First-principles data

formula, symmetry, functional, density [g/cm³], energy above competing phases [meV/atom], states at Fermi level [per eV per atom]
Ca₂Y₃Ge₃, "P6₃/mcm, #193", DFT (PBEsol), 4.69, 41, 0.35